Relaxed structures from a DFT study of an ordered monolayer of the alkyne C20H38 (R-C≡CH → RCC* + ½ H2, R = octadecyl) on bare W(110)

They can include metastable forms, forms that only their symmetry keeps from distorting, and reference structures, such as a clean host or a free molecule. Many lattices were held, and may come from another functional. Learned potentials proposed many of the starting structures, and made any amorphous part.

A slab (40 C, 74 H and 28 W atoms), relaxed in rev-vdW-DF2 with the first 14 atoms held:
142
Lattice="-9.1259 2.5812 0 -0.9126 -5.1624 0 0 0 54" pbc="T T F"
W -2.738 -3.872 1
W -9.126 -1.291 1
W -6.388 -1.291 1
W -3.65 -1.291 1
W -0.913 -1.291 1
W -7.301 1.291 1
W -4.563 1.291 1
W -7.301 -2.581 3.235
W -4.563 -2.581 3.235
W -1.825 -2.581 3.235
W -8.213 0 3.235
W -5.476 0 3.235
W -2.738 0 3.235
W 0 0 3.235
W -2.732 -3.863 5.473
W -9.122 -1.298 5.467
W -6.386 -1.283 5.498
W -3.65 -1.287 5.495
W -0.914 -1.293 5.501
W -7.299 1.288 5.511
W -4.568 1.284 5.494
W -0.927 -5.132 7.726
W -7.291 -2.582 7.705
W -4.556 -2.582 7.686
W -1.817 -2.612 7.682
W -8.234 -0.001 7.689
W -2.72 -0.008 7.688
W -5.497 0.024 7.823
C -4.177 -0.907 9.034
C -7.89 1.696 9.018
C -3.044 -1.713 9.262
C -6.791 0.876 9.38
H -1.569 -2.681 10.512
H -1.317 -0.144 10.507
C -2.423 -1.98 10.622
H -5.731 -3.205 10.885
H -5.938 -0.356 10.933
C -6.494 0.592 10.852
H -3.164 -2.495 11.263
C -1.93 -0.682 11.261
H -7.457 0.459 11.384
C -6.6 -3.452 11.528
H -2.795 -0.023 11.474
H -7.214 -2.533 11.586
H -9.782 -1.823 12.24
H -0.314 -1.663 12.299
C -1.094 -0.906 12.514
H -4.556 0.404 12.823
H -4.529 -2.368 12.942
C -5.19 1.308 12.92
C -1.333 -4.797 13.026
H -2.094 -4.01 13.198
H -1.722 -1.343 13.315
C -5.306 -2.757 13.63
H -6.047 1.005 13.553
H -5.969 -1.897 13.849
H -8.204 -0.89 14.067
H -8.047 1.87 14.144
C -9.674 -2.463 14.311
H -3.977 -4.095 14.691
C -8.913 -1.25 14.84
C -4.631 -3.23 14.921
H -3.069 -1.735 14.885
H -9.616 -0.414 15.023
H -0.331 -0.24 15.095
H -5.399 -3.612 15.624
C -3.805 -2.141 15.609
H -7.479 -2.435 15.941
H -4.461 -1.289 15.874
H -6.607 -0.07 15.946
C -8.154 -1.576 16.125
H -2.423 -3.488 16.594
C -7.342 -0.418 16.7
H -1.463 -1.167 16.758
C -3.061 -2.621 16.857
H -8.878 -1.925 16.89
H -8.007 0.446 16.898
C -2.199 -1.532 17.501
H -3.793 -2.998 17.599
H -2.834 -0.659 17.749
H -5.978 -1.698 17.784
H -5.007 0.63 17.835
C -6.613 -0.812 17.984
H -0.83 -2.872 18.518
C -5.753 0.296 18.585
H -8.963 2.023 18.623
H -7.359 -1.143 18.735
C -1.455 -1.99 18.758
H -6.382 1.182 18.8
C -0.58 -0.896 19.374
H -2.19 -2.336 19.512
H -4.416 -1.039 19.639
H -1.205 -0.009 19.598
H -4.31 -3.895 19.719
C -5.031 -0.143 19.858
H -8.35 0.359 20.424
H -8.267 -2.483 20.498
C -4.146 0.941 20.468
H -5.78 -0.468 20.607
C -8.974 1.248 20.644
H -5.671 -3.327 20.693
C -9.012 -2.815 21.249
H -0.59 -1.664 21.397
H -9.636 -1.926 21.467
H -2.815 -0.413 21.507
H -2.694 -3.278 21.609
C -3.426 0.483 21.735
H -6.753 1.022 22.309
C -3.448 -3.603 22.354
H -6.652 -1.833 22.372
H -4.175 0.155 22.482
C -7.371 1.915 22.523
H -4.057 -2.705 22.578
C -7.401 -2.153 23.125
H -8.017 -1.257 23.336
H -8.117 1.592 23.277
H -1.218 0.195 23.397
H -1.081 -2.681 23.518
C -2.738 -4.068 23.624
H -6.076 -3.492 24.189
H -5.02 -1.205 24.236
C -1.846 -3 24.255
H -3.496 -4.395 24.363
C -6.678 -2.587 24.4
H -2.449 -2.097 24.474
C -5.775 -1.504 24.991
H -7.426 -2.891 25.159
H -6.372 -0.596 25.199
H -9.686 -1.798 25.308
H -8.582 0.482 25.436
C -1.149 -3.47 25.532
H -4.45 -2.84 26.055
H -3.401 -0.532 26.145
C -9.368 0.176 26.147
H -1.914 -3.78 26.27
C -5.059 -1.943 26.269
H -0.814 -1.502 26.416
C -4.175 -0.848 26.864
H -5.813 -2.258 27.015
H -8.869 -0.191 27.058
H -4.768 0.044 27.123
H -3.662 -1.189 27.777
